Calculated properties

| crystal | space group | system | method | remark | energy of formation [eV] |
|---|---|---|---|---|---|
| Mg4Zr5 | I4/mmm | V_Zr^× defect (next to 6 Mg and 6 Zr), supercell size: 27 atoms, chemical potential limit: Zr-rich | r2SCAN+rVV10+SOC | doubtful: it includes the strain energy of another functional's geometry | 1.81 |
| Mo5RuAl2 | P-4m2 | Al_Ru^× defect, 32-atom supercell, referenced to the pure elements | r2SCAN+rVV10 | - | 0.68 |
| IrCoPbO6 | P312 | O_i^× defect, 27-atom supercell, referenced to the pure elements | HSE06 hybrid DFT | doubtful: it includes the strain energy of another functional's geometry | 0.52 |
| CuGa5O8 | F-43m | V_Ga^× defect (6-fold site), 28-atom supercell, referenced to the pure elements | GGA-PBEsol | - | 4.32 |
| Pd3AuP8 | R-3 | O_i^× defect, 24-atom supercell, referenced to the pure elements | HSE06 hybrid DFT | doubtful: it includes the strain energy of another functional's geometry | -0.26 |
| CaPbTi2O6 | Amm2 | O_i^× defect, 40-atom supercell, referenced to the pure elements | HSE06 hybrid DFT | doubtful: it includes the strain energy of another functional's geometry | 1.40 |
| TiRu3Al2 | P4/mmm | Ru_Al^× defect, 24-atom supercell, referenced to the pure elements | GGA-PBEsol | doubtful | 2.13 |
| Na2LaBiTe4 | P2/m | La_Na^× defect (site 2 of 2), 32-atom supercell, referenced to the pure elements | GAM | doubtful: it includes the strain energy of another functional's geometry | 0.07 |